Computed values

At the WC level, InGa5NP4As in R3, No. 146 (remark: doubtful: it includes the strain energy of another functional's geometry) shows a formation energy of -0.27 eV/atom.
At the r²SCAN level, Cd2B in P-3m1, No. 164 shows a formation energy of 0.26 eV/atom.
At the MS1 level, PbCd3Se2S2 in C2 shows a formation energy of -0.53 eV/atom.
According to GGA-PBEsol, CdIn4Bi4S in R3m, No. 160 has a formation energy of -0.03 eV/atom.
According to MS2, GeSiO4 in Cmmm, No. 65 (remark: doubtful: it includes the strain energy of another functional's geometry) has a formation energy of -2.15 eV/atom.
According to r²SCAN, WTiMo2C4 in Pmm2, No. 25 has a formation energy of -0.20 eV/atom.
At the GGA-PBEsol level, Hf2Zr4Ni3Ru3 in I4/mmm, No. 139 shows a formation energy of -0.49 eV/atom.
According to vdW-DF3-opt2, SrAu in R-3m, No. 166 has a formation energy of -0.60 eV/atom.
At the DFT-LDA level, BaIrNiCu in R3m shows a formation energy of -0.03 eV/atom.
At the HSE level, SrYPt2Ga2 in P-3m1, No. 164 shows a formation energy of -1.06 eV/atom.
According to MACE-MPA-0 (machine-learned potential), CrPt in P4/mmm, No. 123 (remark: not the ground state) has a formation energy of -0.15 eV/atom.
According to MS2, Sr4SeTe3 in Cmmm (remark: doubtful: it includes the strain energy of another functional's geometry) has a formation energy of -1.92 eV/atom.